Formula & System & Method & Remark & Result \\
\hline
an isolated pair of neutral Sc and Lu atoms & lowest electronic state found, the interaction energy over the bare nuclei's repulsion & scalar-relativistic r2SCAN & not checked against measurements & screening function (0.3 Å apart) 0.118; screening function (0.35 Å apart) 0.0919; screening function (0.4 Å apart) 0.0719; screening function (0.45 Å apart) 0.0562; screening function (0.5 Å apart) 0.0444; screening function (0.6 Å apart) 0.0290 \\
pair of neutral Li and C atoms in vacuum & lowest electronic state found, interaction energy divided by the bare nuclear Coulomb repulsion & scalar-relativistic r2SCAN & not checked against measurements & screening function (0.25 Å apart) 0.329; screening function (0.3 Å apart) 0.267; screening function (0.35 Å apart) 0.216; screening function (0.4 Å apart) 0.175; screening function (0.45 Å apart) 0.143; screening function (0.5 Å apart) 0.118 \\
pair of neutral N and Co atoms in vacuum & lowest electronic state found, interaction energy divided by the bare nuclear Coulomb repulsion & scalar-relativistic r2SCAN & not checked against measurements & screening function (0.4 Å apart) 0.112; screening function (0.45 Å apart) 0.0905; screening function (0.5 Å apart) 0.0710 \\
pair of neutral O and Hf atoms in vacuum & lowest electronic state found, interaction energy divided by the bare nuclear Coulomb repulsion & scalar-relativistic r2SCAN & not checked against measurements; lacks spin-orbit coupling, which matters here & screening function (1.4 Å apart) -0.000656; screening function (1.5 Å apart) -0.00121 \\